Computed values

tetragonal MnNiZn$_6$ [No. 123], neutral zinc vacancy defect (site 1 of 2), vs. pure elements, 32 atoms/cell by r²SCAN -> defect formation enthalpy ΔH$_f$ 0.97 eV
tetragonal ordered Sc$_3$Ga$_{0.25}$Al$_{0.75}$ [No. 123], neutral scandium vacancy defect (site 3 of 5), vs. pure elements, 32 atoms/cell by HSE (remark: doubtful: it includes the strain energy of another functional's geometry) -> defect formation enthalpy ΔH$_f$ 1.23 eV
Ga3AlAsSb3 [P1], neutral Ga vacancy (site 1 of 3), 32-atom cell, from the pure elements by r²SCAN (remark: doubtful) -> defect formation enthalpy ΔH$_f$ 2.78 eV
Nb2CN [Cmc21], neutral C-on-N antisite, 32-atom cell, from the pure elements by optPBE-vdW (remark: doubtful: it includes the strain energy of another functional's geometry) -> defect formation enthalpy ΔH$_f$ 2.24 eV